Within r2SCAN, ordered Ba0.75Ca0.25S (P4/mmm) (constrained to the Ba3CaSe4 lattice) is found to have a mean NN distance of 3.100 Å and a mean distance d_avg of the 6 nearest atoms from the S site of 3.253 Å. Ti2MoS4Se2 (P-6m2) (on the lattice of W2MoS4Se2) was studied in rVV10, where its mean NN distance equals 2.471 Å and its mean distance d_avg of the 6 nearest atoms from the Ti site equals 2.432 Å. Within r2SCAN, Fe3Ag3O4 (R-3m) (on the lattice of Ag3Au3O4) is found to have a mean NN distance of 1.981 Å and a mean distance d_avg of the 2 nearest atoms from the Fe site of 1.917 Å. Within r2SCAN, LuAlO3 (R32) (on the lattice of GaAlO3) is found to have a mean NN distance of 1.861 Å and a mean distance d_avg of the 6 nearest atoms from the Lu site of 2.087 Å. Within r2SCAN, Sc3AlSi2 (Immm) (+3.38% shear strain between [100] and [010]) is found to have a mean NN distance of 2.734 Å, a distance from scandium to the closest atom in its first coordination shell of 2.759 Å and a first-shell Sc bond distance (max.) of 3.217 Å. epsilon-indium monoselenide (biaxially strained by +2.4% in the (0001) plane, cell otherwise fixed) was studied in r2SCAN+D3(BJ), where its mean NN distance equals 2.671 Å, its distance from indium to the closest atom in its first coordination shell equals 2.671 Å and its first-shell In bond distance (max.) equals 2.800 Å. InTe (indium monotelluride) (P-3m1) was studied in HSE06+D3, where its mean NN distance equals 2.814 Å, its a equals 4.340 Å, its unit-cell parameter c equals 8.873 Å and its average distance from the In site to its first coordination shell equals 2.782 Å. Within HSE06, YSc2GaN4 (Pmm2) (on the lattice of YIn2GaN4) is found to have a mean NN distance of 2.082 Å and a mean distance d_avg of the 4 nearest atoms from the Sc site of 2.126 Å.